Simulation summary

orthorhombic VPdBe in Pnma by r2SCAN => net magnetic moment 0.00 μB/atom
orthorhombic lutetium scandate in Pnma by HSE06 => net magnetic moment 0.00 μB/atom